bare β-Si3N4(0001), C atom (bonded to H and 2 C) of intact adsorbed Pt(MeCp)Me3, coverage 0.67 per nm² by HSE06 ΔSCF on r²SCAN+rVV10 geometries (remark: its lab check passed, but had no case like this; the surface is metastable, as it has a lower form; partly dissociated, with a bond stretched by over 18%; at best metastable, as a reacted form is lower) → binding energy E_b of the carbon 1s level with respect to the vacuum level of the surface without adsorbates (calibrated to one measured line) 290.08 eV
amorphous SiO2 surface at a coverage of 4.1 F atoms per nm², C atom (in CF2; bonded to 2 F, and to O and Si of the surface) of reacted CF2 (inserted into a surface Si-O bond), adsorbate coverage of 0.69 per nm² by r²SCAN ΔSCF on r²SCAN+rVV10 geometries (remark: its lab check passed, but had no case like this; one small patch, and a learned potential made the glass; the surface is metastable, as it has a lower form; other products may be lower) → binding energy E_b of the carbon 1s level with respect to the vacuum level of the surface without adsorbates (calibrated to one measured line) 296.66 eV
Cl/Si0.5Ge0.5(100)-(2×1) with two Cl per dimer, one on each atom, C atom (in C8H24HfN4; bonded to 3 H and N; C-N 1.48 Å; one of 2 alike) of reacted Hf(NMe2)4 (turned into C8H24ClHfN4 (with Cl from the slab, on Si)), adsorbate coverage of 0.82 per nm² by HSE06 ΔSCF on r²SCAN+rVV10 geometries (remark: its lab check passed, but had no case like this; one random arrangement of the alloy; other products may be lower) → binding energy E_b of the carbon 1s level with respect to the vacuum level of the surface without adsorbates (calibrated to one measured line) 290.64 eV
pristine α-Al2O3(0001), C atom (in C6H16NSi; bonded to 3 H and C; one of 4 alike) of the adsorbed product of the step SiH3* → SiH2* + H* (earlier: SiH3(NiPr2) dissociates at its bond to NiPr2), adsorbate coverage of 0.73 per nm² by r²SCAN ΔSCF on r²SCAN+rVV10 geometries (remark: its lab check passed, but had no case like this; the product may have lower forms) → binding energy E_b of the carbon 1s level with respect to the vacuum level of the surface without adsorbates (calibrated to one measured line) 289.10 eV
hydroxylated cubic bixbyite Y2O3(111) (3.1 bridging OH/nm²), C atom (in C6H18N3Ti; bonded to 3 H and N; one of 6 alike) of the adsorbed product of the step O-H* + Ti(NMe2)4 → O-Ti(NMe2)3* + HNMe2, adsorbate coverage of 0.52 per nm² by HSE06 ΔSCF on r²SCAN+rVV10 geometries (remark: its lab check passed, but had no case like this; the product may have lower forms) → binding energy E_b of the carbon 1s level with respect to the vacuum level of the surface without adsorbates (calibrated to one measured line) 289.85 eV
ruthenium (0001) bearing a complete H adlayer in the fcc positions, C atom (in a molecule with no bond to the surface; bonded to 2 H and 2 C; one of 4 alike) of intact adsorbed HexSH, adsorbate coverage of 0.99 per nm² by PBEsol ΔSCF on r²SCAN+rVV10 geometries (remark: its lab check passed, but had no case like this; the hole is probably overscreened in this small cell) → C 1s BE (vs. E_F, one-point calibration to experiment) 284.26 eV
TaN(100) (cubic, clean, distorted), C atom (bonded to 3 H and C; one of 4 alike) of intact adsorbed Hf(NEtMe)4, adsorbate coverage of 0.65 per nm² by r²SCAN ΔSCF on r²SCAN+rVV10 geometries (remark: its lab check passed, but had no case like this; the thin slab distorts; the surface is metastable, as it has a lower form; the slab is probably too thin, so it may be 0.4 eV off; the hole is probably overscreened in this small cell; a charge-transfer final state, so the main line may lie higher) → C 1s BE (vs. E_F, one-point calibration to experiment) 286.55 eV
pristine (-111) facet of m-ZrO2, C atom (in C3H9Si; bonded to 3 H and Si; one of 3 alike) of reacted SiMe3(OMe) (split into C3H9Si (on O) and CH3O (on Zr)), adsorbate coverage of 0.75 per nm² by HSE06 ΔSCF on r²SCAN+rVV10 geometries (remark: its lab check passed, but had no case like this; other products may be lower) → binding energy E_b of the carbon 1s level with respect to the vacuum level of the surface without adsorbates (calibrated to one measured line) 289.62 eV
2×1-reconstructed Si(100) slab with both atoms of every dimer singly Cl-terminated, C atom (in CH3; bonded to 3 H, and to Si of the surface) of reacted Hf(MeCp)2Me(OMe) (split into C13H17ClHfO (with Cl from the slab, with no bond to the surface) and CH3 (on Si)), adsorbate coverage of 0.42 per nm² by PBEsol ΔSCF on r²SCAN+rVV10 geometries (remark: its lab check passed, but had no case like this; other products may be lower) → binding energy E_b of the carbon 1s level with respect to the vacuum level of the surface without adsorbates (calibrated to one measured line) 288.96 eV
bare Co(0001), C atom (in C2H5N; bonded to 2 H and N, and to 2 Co of the surface) of the adsorbed product of the step NMe2* → MeN=CH2* + H* (earlier: NMe2 is adsorbed alone), coverage 1.19 per nm² by r²SCAN ΔSCF on r²SCAN+rVV10 geometries (remark: its lab check passed, but had no case like this; the product may have lower forms) → C 1s BE (vs. E_F, one-point calibration to experiment) 284.76 eV
hydroxylated monoclinic HfO2(-111), with 2.3 terminal OH and 2.3 bridging OH per nm², C atom (in C4H11O3Si; bonded to 2 H, O and C; one of 2 alike) of the adsorbed product of the step O-Si(OEt)3* + H2O → O-Si(OH)(OEt)2* + EtOH (earlier: Si(OEt)4 binds at O-H and loses OEt as EtOH), coverage 0.76 per nm² by PBEsol ΔSCF on r²SCAN+rVV10 geometries (remark: its lab check passed, but had no case like this; the product may have lower forms) → binding energy E_b of the carbon 1s level with respect to the vacuum level of the surface without adsorbates (calibrated to one measured line) 291.16 eV
AlN(10-10) slab with each top Al terminated by a single NH2 and each top N by a single H, C atom (in C5H7O2, which has no bond to the surface; bonded to 3 H and C; one of 2 alike) of reacted acetylacetone (enol) (split into C5H7O2 (with no bond to the surface) and H (on N)), adsorbate coverage of 1.08 per nm² by r²SCAN ΔSCF on r²SCAN+rVV10 geometries (remark: its lab check passed, but had no case like this; other products may be lower) → binding energy E_b of the carbon 1s level with respect to the vacuum level of the surface without adsorbates (calibrated to one measured line) 289.29 eV
bare W(110), C atom (in C5H5Co; bonded to H, 2 C and Co; one of 5 alike) of the adsorbed product of the step Co(C5H5)(CO)* → Co(C5H5)* + CO* (earlier: CoCp(CO)2 dissociates at its bond to CO), coverage 0.88 per nm² by r²SCAN ΔSCF on r²SCAN+rVV10 geometries (remark: its lab check passed, but had no case like this; the product may have lower forms) → C 1s BE (vs. E_F, one-point calibration to experiment) 284.20 eV
clean Pd(111) surface, C atom (in CH3; bonded to 3 H, and to Pd of the surface) of the adsorbed product of the step AlMe3 → AlMe2* + Me*, adsorbate coverage of 0.95 per nm² by PBEsol ΔSCF on r²SCAN+rVV10 geometries (remark: its lab check passed, but had no case like this; the product may have lower forms) → C 1s BE (vs. E_F, one-point calibration to experiment) 283.02 eV
clean Ge(100)-p(2×2) with buckled dimers, C atom (bonded to 2 H, O and C; one of 4 alike) of intact adsorbed Si(OEt)4, adsorbate coverage of 0.78 per nm² by r²SCAN ΔSCF on r²SCAN+rVV10 geometries (remark: its lab check passed, but had no case like this) → binding energy E_b of the carbon 1s level with respect to the vacuum level of the surface without adsorbates (calibrated to one measured line) 291.78 eV
bare zinc-blende ZnS(110), C atom (bonded to O and 2 C; one of 2 alike) of intact adsorbed acetylacetone (enol), adsorbate coverage of 0.82 per nm² by PBEsol ΔSCF on r²SCAN+rVV10 geometries (remark: its lab check passed, but had no case like this; less sure, as electrons probably drifted into a level that the hole pulls down) → binding energy E_b of the carbon 1s level with respect to the vacuum level of the surface without adsorbates (calibrated to one measured line) 292.76 eV
bare GaAs(110) surface, C atom (bonded to 3 H and Ga; C-Ga 1.96 Å) of intact adsorbed GaMe3, adsorbate coverage of 0.74 per nm² by HSE06 ΔSCF on r²SCAN+rVV10 geometries (remark: its lab check passed, but had no case like this; at best metastable, as a reacted form is lower) → binding energy E_b of the carbon 1s level with respect to the vacuum level of the surface without adsorbates (calibrated to one measured line) 288.14 eV
anatase TiO2(001) hydroxylated to 4.7 terminal OH groups/nm², C atom (bonded to 2 H and 2 C; one of 2 alike) of intact adsorbed trimethyl(pyrrolidino)silane, adsorbate coverage of 0.78 per nm² by PBEsol ΔSCF on r²SCAN+rVV10 geometries (remark: its lab check passed, but had no case like this; the real surface's full reconstruction is left out; at best metastable, as a reacted form is lower) → binding energy E_b of the carbon 1s level with respect to the vacuum level of the surface without adsorbates (calibrated to one measured line) 290.06 eV
clean Cu(111) surface, C atom (bonded to 3 H and N; one of 2 alike) of intact adsorbed (3-dimethylaminopropyl)dimethylindium, adsorbate coverage of 1.14 per nm² by RPBE ΔSCF on r²SCAN+rVV10 geometries (remark: its lab check passed, but had no case like this; partly dissociated, with a bond stretched by over 18%; at best metastable, as a reacted form is lower) → C 1s BE (vs. E_F, one-point calibration to experiment) 285.27 eV
clean Pt(111) surface, C atom (in C2H5; bonded to 2 H and C, and to Pt of the surface) of the adsorbed product of the step ZnEt2 → ZnEt* + Et*, adsorbate coverage of 0.94 per nm² by RPBE ΔSCF on r²SCAN+rVV10 geometries (remark: its lab check passed, but had no case like this; the program warned about the relaxation's electronic state; the product may have lower forms) → C 1s BE (vs. E_F, one-point calibration to experiment) 283.20 eV
bare wurtzite ZnO(10-10), C atom (in C4H10AlO; bonded to 3 H and C; one of 2 alike) of the adsorbed product of the step AlMe2(OiPr) → AlMe(OiPr)* + Me*, coverage 0.75 per nm² by HSE06 ΔSCF on r²SCAN+rVV10 geometries (remark: its lab check passed, but had no case like this; the product may have lower forms) → binding energy E_b of the carbon 1s level with respect to the vacuum level of the surface without adsorbates (calibrated to one measured line) 289.76 eV
Mo(110), with half a layer of O in threefold hollows (2×1), C atom (in C12H10Co2O6; bonded to H, C and 2 Co) of reacted dicobalt hexacarbonyl tert-butylacetylene (rearranged), coverage 0.55 per nm² by RPBE ΔSCF on r²SCAN+rVV10 geometries (remark: its lab check passed, but had no case like this; other products may be lower) → C 1s BE (vs. E_F, one-point calibration to experiment) 284.09 eV